Calculated properties

Compound; Symmetry; Case; Theory; Remark; Result
triclinic P1 Se4 Y1; P-1, No. 2; two-dimensional crystal, layer number N = 1; HSE06+D3(BJ); -; "theoretical smallest direct gap 2.491 eV; hole mass (harmonic mean over directions) 1.085 m_e"
trigonal Sb2 Se1; P-3m1, No. 164; Pb dopant on a Sb site (site 3 of 3), substituted fraction x = 1/24; rVV10; -; substitution energy 0.48 eV
tetragonal C5 Hf4 Nb1; I4/m, No. 87; (100) slab, 3.6 Å thick film; hybrid DFT (HSE06); -; theoretical band gap 0.00 eV
trigonal Fe2Si (diiron silicide); P-3m1, No. 164; -; HSE12; -; "density of states within about 0.4 eV of the Fermi level 0.301 states/eV per atom; spin polarisation near the Fermi level -39.39 %; largest spin moment on one atom 3.080 μB"
Y5AgCu2; I4/mcm; neutral Cu interstitial, 32-atom cell; r²SCAN+D3(BJ); -; density of states within about 0.4 eV of the Fermi level 1.019 states/eV per atom
CaY2Te3; P-3m1; (11-20) surface, 8.7 Å film; DFT (PBEsol); -; density of states within about 0.2 eV of the Fermi level 0.586 states/eV per atom
rock-salt neptunium arsenide; -; -; DFT (PBEsol); -; magnetic moment 1.89 μB/atom
trigonal Hf1 Te6 Ti2; P-31m, No. 162; two-dimensional crystal, number of layers: 4; rVV10; -; density of states within about 0.2 eV of the Fermi level 0.489 states/eV per atom
fergusonite yttrium tantalate; C2/c, No. 15; Ir dopant on a Ta site, substituted fraction x = 1/4; DFT (PBEsol); -; "net spin moment of the cell 2 μB; largest spin moment on one atom 0.848 μB"
InAl3P4; R3m; neutral In-on-P antisite (site 1 of 4), 32-atom cell; DFT (PBEsol); doubtful; "net spin moment of the cell 0.203 μB; largest spin moment on one atom 0.022 μB"
hexagonal C1 Mo1 Nb1 Ru1; P-6m2, No. 187; (11-20) slab, 7.5 Å thick film; r²SCAN+D3(BJ)-ATM; -; work function 3.96 eV
monoclinic Bi1 O3 Sr1; C2/m, No. 12; -; hybrid DFT (HSE06); -; theoretical band gap 1.22 eV
Al2In2PAsSb2; Amm2; -; DFT-LDA; doubtful: it includes the strain energy of another functional's geometry; energy of mixing from Al4PAsSb2 and In4PAsSb2 in the Amm2 structure 6.421 meV/atom
cubic O1 Sc6 Sn2; Fm-3m, No. 225; (111) slab, 20.5 Å thick film; MS-PBEl; -; density of states within about 0.2 eV of the Fermi level 1.208 states/eV per atom
NiAsO4; I41md; -; DFT (r2SCAN); -; formation energy -1.18 eV/atom
orthorhombic FeSb2 (iron diantimonide); Pnnm, No. 58; (010) slab, 12.9 Å thick film; PET-OMat-S (machine-learned potential); -; surface energy 0.88 J/m2
cubic Ni5 Pd1 Se8; F-43m, No. 216; -; DFT (r2SCAN); -; formation energy -0.36 eV/atom
PdCrO4; I41md; (110) surface, 4.5 Å film; DFT (r2SCAN); -; theoretical band gap 0.94 eV
LiScIrSb; F-43m; -; PET-OMAD-S (machine-learned potential); -; lowest optical phonon at the zone centre (negative if imaginary) 134.2 cm⁻¹
Zr5Co2Ga; I4/mcm; Cd substituting for Ga, 1 in 4; DFT (r2SCAN); -; "lattice constant a 7.209 Å; lattice constant c 11.70 Å; mean distance from the doped site to its 10 nearest neighbours 3.045 Å; change in volume per atom 1.115 %"
monoclinic As2 Nb3 P2 Ta1; C2, No. 5; neutral missing As atom (site 1 of 2), 32-atom cell, chemical potentials of the pure elements; DFT (r2SCAN); -; formation energy 4.13 eV
orthorhombic Cr2 N3 Ti2; Fmmm, No. 69; -; DFT (r2SCAN); -; volume 9.7 Å³/atom
hexagonal Mn1 N3 Sr3; P63/m, No. 176; (0001) slab, 10.4 Å thick film; MACE-MPA-0 (machine-learned potential); -; surface energy 0.53 J/m2
Ag2V3S6Se; P-62m; (10-10) surface, 9.4 Å film; DFT (r2SCAN); doubtful; electron affinity 4.81 eV